DFT results

At the DFT (LDA) level, CsBa (space group Pm-3m) shows an electronic DOS in a window of about ±0.4 eV centered on the Fermi energy of 1.689 states/eV per atom and a mixing energy relative to Ba and Cs in the Im3̄m structure of 232.4 meV per atom. At the DFT (LDA) level, O substituting for N in InAlNSb (space group R3m) (1 in 7) (remark: doubtful) shows an electronic DOS in a window of about ±0.4 eV centered on the Fermi energy of 0.283 states/eV per atom. At the DFT-PBE level, the point defect Zr_Nb in N₂NbV (space group P6̄m2) (11.1% Zr) (remark: doubtful) shows an electronic DOS in a window of about ±0.4 eV centered on the Fermi energy of 0.239 states/eV per atom. At the PBE+D3(BJ) level, the point defect P_S in 3R-tantalum carbosulfide (1 in 14) shows an electronic DOS in a window of about ±0.4 eV centered on the Fermi energy of 0.246 states/eV per atom. At the DFT (LDA) level, Heusler GeLiPd₂ shows an electronic DOS in a window of about ±0.4 eV centered on the Fermi energy of 0.436 states/eV per atom. At the DFT-r2SCAN level, B₄ScTi (space group Immm) shows an electronic DOS in a window of about ±0.4 eV centered on the Fermi energy of 0.214 states/eV per atom. At the DFT-PBE level, Al₃NbTi₂ (space group P3̄m1) shows an electronic DOS in a window of about ±0.4 eV centered on the Fermi energy of 0.674 states/eV per atom. According to WC, the point defect N_O in HfOS₃Zr (space group Amm2) (1 in 4) (remark: doubtful) has an electronic DOS in a window of about ±0.4 eV centered on the Fermi energy of 0.176 states/eV per atom. At the DFT-PBEsol level, the point defect Pt_Au in fluorite-type Al₂Au (1 in 8) shows an electronic DOS in a window of about ±0.4 eV centered on the Fermi energy of 0.315 states/eV per atom. According to DFT-PBEsol, HfSi₈Ti₃ (space group Amm2) has an electronic DOS in a window of about ±0.4 eV centered on the Fermi energy of 0.288 states/eV per atom. At the rev-vdW-DF2 level, HfN₅Zr₄ (space group I4/m) shows an electronic DOS in a window of about ±0.4 eV centered on the Fermi energy of 0.324 states/eV per atom. At the rev-vdW-DF2 level, the point defect V_Se× (site 2 of 3) in NbSSe₃W (space group P3m1) (24-atom cell) shows an electronic DOS in a window of about ±0.4 eV centered on the Fermi energy of 0.474 states/eV per atom. According to DFT-PBE, Nb4AsP3 (space group C2) has an electronic DOS in a window of about ±0.4 eV centered on the Fermi energy of 0.274 states/eV per atom. At the DFT-PBEsol level, Sc substituting for Ti (site 1 of 2) in HfWTi2O8 (space group Pm) (1 in 8) (remark: doubtful) shows an electronic DOS in a window of about ±0.4 eV centered on the Fermi energy of 0.174 states/eV per atom. According to DFT-r2SCAN, Ge₂PbSi (space group P1) has an electronic DOS in a window of about ±0.4 eV centered on the Fermi energy of 0.078 states/eV per atom. At the DFT-PBE level, a neutral Nb vacancy (next to 3 C and 3 N) in Nb2WCN2 (space group P3m1) (24-atom cell) shows an electronic DOS in a window of about ±0.4 eV centered on the Fermi energy of 0.228 states/eV per atom.